First-principles data

| Crystal | Symmetry | Case | Functional | Remark | Result |
|---|---|---|---|---|---|
| TiAg2Al9 | P4/mmm | Au substituting for Ag, 1 in 8 | DFT (PBEsol) | - | substitutional energy -0.68 eV |
| CoCu4 | - | (0001)-oriented slab, slab thickness ca. 10 Å, Miller indices {111} referred to the underlying cubic lattice | WC | - | net magnetic moment μ 0.30 μ_B/atom |
| Ag2Cu2TeO6 | C2/m | - | DFT (PBEsol) | not the ground state | polycrystalline P-wave velocity 3.680 km s⁻¹; vt (polycrystal) 1.922 km s⁻¹; Debye temperature ΘD from the average sound velocity 267.1 K |
| BaIrRhCu | R3m | - | HSE06 hybrid DFT | - | net magnetic moment μ 0.32 μ_B/atom |
| Zn2SnAs3 | Cc | (0 1 0) surface, thickness t = 12.2 Å | r2SCAN meta-GGA | - | work function φ 5.39 eV |
| Fe5Ir | P4/mmm | (1 0 1) surface, thickness t = 10.7 Å | r2SCAN meta-GGA | - | work function φ 4.10 eV |
| MgSc4Ag | - | (101) film, about 13 Å thick | HSE06 hybrid DFT | - | work function φ 3.14 eV |
| Sc5GaTe4 | I4/m | (110) surface, 12.9 Å film | HSE06 hybrid DFT | - | calculated band gap 0.00 eV |
| MgSn2HgSe4 | P2/m | neutral Sn vacancy (site 1 of 2), simulation box of 32 atoms | DFT (PBEsol) | - | D(E) averaged from about 0.4 eV below to about 0.4 eV above EF 0.201 states/eV per atom |
| Sr2SbBr | I41/amd | - | DFT-LDA | - | stiffness matrix element C13 10.44 GPa; stiffness matrix element C33 56.89 GPa; stiffness matrix element C44 12.37 GPa; Poisson's ratio from the Hill-averaged bulk and shear moduli 0.253; polycrystalline P-wave velocity 3.560 km s⁻¹; vt (polycrystal) 2.047 km s⁻¹ |
| Hf2AlSi2 | Immm | (1 0 0) surface, thickness t = 5.7 Å | DFT (PBEsol) | - | D(E) averaged from about 0.2 eV below to about 0.2 eV above EF 0.882 states/eV per atom |
| InSbSe4 | P2/m | S substituting for Se (next to 2 In, 1 Sb and 1 Se), sublattice concentration 1/16 | HSE06+D3(BJ) | doubtful: it includes the strain energy of another functional's geometry | substitutional energy -0.11 eV |